DFT results

compound  system  method  remark  result
non-crystalline In–Ga–Zn oxide with [In]:[Ga]:[Zn] = 2:3:1  O atom (bonded to 2 In, 1 Ga and 1 Zn at 1.84 to 2.25 Å), no defects, quench #4  r2SCAN with semicore states  such values missed their lab check; a learned potential made the glass  ¹⁷O quadrupole coupling C_Q (eQV_zz/h) 1.90 MHz
In-Zn-O in the amorphous phase (In:Zn at. ratio 1:2)  O atom (bonded to 2 In and 2 Zn; 2.23 Å from the defect) at an O vacancy (charge +2; the missing O was bonded to 5 Zn; nearest metals Zn at 2.0 Å, Zn at 2.1 Å, Zn at 2.1 Å, Zn at 2.5 Å and Zn at 2.5 Å)  LAK on r2SCAN geometries  such values missed their lab check; a learned potential made the glass; includes a lasting rearrangement of the glass  ¹⁷O quadrupole coupling C_Q (eQV_zz/h) 2.27 MHz
amorphous In-Ga-Zn oxide (In:Ga:Zn = 3:2:1)  O atom (bonded to 3 In and 1 Zn at 2.09 to 2.18 Å), defect-free, quenched sample 8  r2SCAN with semicore states  such values missed their lab check; a learned potential made the glass  ¹⁷O quadrupole coupling C_Q (eQV_zz/h) 2.39 MHz
amorphous In-Zn oxide (In:Zn = 5:1)  O atom (bonded to 4 In; 3.68 Å from the defect) at interstitial H (charge -1; as a hydroxyl; nearest metals In at 2.4 Å, Zn at 2.5 Å, In at 2.7 Å, In at 2.9 Å and In at 2.9 Å)  HSE06 on r2SCAN geometries  such values missed their lab check; a learned potential made the glass; it may ionize in a larger cell; metals trap two of the electrons, and in HSE06 such forms are almost never as stable as charge +1  ¹⁷O quadrupole coupling C_Q (eQV_zz/h) 1.91 MHz
In-Ga-O in the amorphous phase (In:Ga at. ratio 1:2)  O atom (bonded to 1 In and 3 Ga; to 1 In and 2 Ga without the defect; 3.87 Å from the defect) at an O vacancy (charge 0; the missing O was bonded to 1 In and 2 Ga; nearest metals In at 1.6 Å, Ga at 1.7 Å, Ga at 2.4 Å, Ga at 3.2 Å and Ga at 3.7 Å)  r²SCAN  such values missed their lab check; a learned potential made the glass  ¹⁷O quadrupole coupling C_Q (eQV_zz/h) 2.63 MHz; asymmetry parameter η of the electric field gradient tensor 0.41
In-Zn-O in the amorphous phase (In:Zn at. ratio 2:1)  O atom (bonded to 4 In; 3.72 Å from the defect) at two interstitial H from a split H2 (charge 0; as one H on metal and a hydroxyl; the metals nearest to either H are Zn at 1.6 Å, Zn at 1.7 Å, In at 2.6 Å, Zn at 2.6 Å and In at 2.6 Å)  HSE06 on r2SCAN geometries  such values missed their lab check; a learned potential made the glass  ¹⁷O quadrupole coupling C_Q (eQV_zz/h) -1.58 MHz
amorphous In-Ga-Zn oxide (In:Ga:Zn = 1:4:1)  O atom (bonded to 2 In and 2 Ga; 2.75 Å from the defect) at an O vacancy (charge 0; the missing O was bonded to 1 In and 3 Ga; nearest metals Ga at 1.5 Å, Ga at 2.0 Å, Ga at 2.4 Å, In at 2.5 Å and Ga at 3.2 Å)  LAK on r2SCAN geometries  such values missed their lab check; a learned potential made the glass; the sign means little, as η is near 1  ¹⁷O quadrupole coupling C_Q (eQV_zz/h) 2.95 MHz
In-Ga-O in the amorphous phase (In:Ga at. ratio 1:5)  O atom (bonded to 3 Ga; 2.66 Å from the defect) at an O vacancy holding one H (charge -1; as H on metal; the missing O was bonded to 1 In and 2 Ga; nearest metals Ga at 1.4 Å, Ga at 1.6 Å, In at 2.4 Å, Ga at 2.8 Å and Ga at 3.4 Å)  LAK on r2SCAN geometries  such values missed their lab check; a learned potential made the glass; metals trap two of the electrons, and in HSE06 such forms are almost never as stable as charge +1  ¹⁷O quadrupole coupling C_Q (eQV_zz/h) 5.18 MHz